* Al₂AsP (space group No. 160): DFT-PBE lowest optical phonon at the zone centre (negative if imaginary) 64.20 cm⁻¹
* AgCu₃Ni₂Sn₂ (space group No. 25), -0.75% strain applied along the [100] axis: DFT-r2SCAN density of states within about 0.2 eV of the Fermi level 0.422 states/eV per atom, energy relative to the unstrained cell 0.280 meV/atom, uniaxial stress, positive in tension -0.461 GPa